{"formula": "PdAu2", "sg": "R-3m, rhombohedral", "case": "(11-20) slab, 5.7 Å thick", "xc": "PET-MAD-S 1.6 (machine-learned potential)", "surface energy [J/m²]": 1.3}
{"formula": "Ge2Si3", "sg": "C2/c, monoclinic", "case": "(001) slab, H-terminated 6.2 Å slab", "xc": "WC", "calculated band gap [eV]": 2.0}